Computed values

r²SCAN gives NbPt2Be (space group P4/mmm) an ε_2^inter(0.5 eV) of 28, an ε_2^inter(0.75 eV) of 29, an ε_2^inter(1 eV) of 29, an ε_2^inter(1.25 eV) of 34, an ε_2^inter(1.5 eV) of 31 and an ε_2^inter(2 eV) of 28.
r2SCAN+rVV10 gives Tl2U2HfSe6 (space group C2/m, monoclinic) a 6s-projected electron count per Tl site in the occupied bands of 1.9, a Tl 6s-band center vs. VBM (occupied states) of -5.74 eV, a 6p-projected electron count per Tl site in the occupied bands of 0.9, a 6d-projected electron count per U site in the occupied bands of 2.1, a 5f-projected electron count per U site in the occupied bands of 3.1 and a U 5f-band center vs. VBM (occupied states) of -0.60 eV.
r2SCAN+U predicts that Bi6NpO12 (space group R-3, rhombohedral) has a Np local moment of 1.07 μ_B.
r²SCAN gives LuNiBC (space group P4/nmm, tetragonal) an average Bader charge of Lu of 1.86 e, an average Bader charge of Ni of -0.14 e, an average Bader charge of B of 0.53 e and an average Bader charge of C of -2.24 e.
r²SCAN gives Ca2MnPd7P3 (space group I-4m2, tetragonal) a calculated band gap E_g of 0.00 eV.
r²SCAN predicts that barite-type cesium perchlorate has a m_h* along b of 32 mₑ.
r²SCAN gives BaMgIrGa2 (space group P4/mmm, tetragonal) a 4p-projected electron count per Ga site in the occupied bands of 2.5 and a centroid of the occupied Ga 4p PDOS (E_F = 0) of -2.90 eV.
r²SCAN gives Ca5AgIn4 (space group P4/mmm) a wavelength of the dip in R(λ) of 500 nm and a reflectance R(λ_dip) of 51 %.